Computed values

Formula & System & Theory & Remark & Result \\
\hline
otherwise clean GaN(10-10), strained by +3.0% in its plane & reaction CH3* + H* → CH4(g) (recombinative desorption) at two bonded surface atoms (Ga-CH3 and N-H), 1.40 nm² cell & transition-state theory on ωB97M-V//r2SCAN+rVV10 & r2SCAN+rVV10 missed its lab check on barriers & log10 k (k in s⁻¹) at 700 °C 0.7; log10 k (k in s⁻¹) at 900 °C 2.8; log10 k (k in s⁻¹) at 1100 °C 4.4 \\
an isolated pair of neutral C and Ge atoms & lowest electronic state found, relative to the separate atoms & scalar-relativistic ωB97M-V & not checked against measurements & interatomic potential at 0.125 Å 9194.9 eV; interatomic potential at 0.15 Å 6630.5 eV; interatomic potential at 0.2 Å 3761.3 eV; interatomic potential at 0.25 Å 2346.9 eV; interatomic potential at 0.3 Å 1580.9 eV; interatomic potential at 0.35 Å 1115.4 eV \\